| compound | space group | system | functional | theoretical band gap [eV] |
|---|---|---|---|---|
| Zn4Ca3 | Immm, #71 | (010) face, 8.8 Å thick film | HSE06 | 0.00 |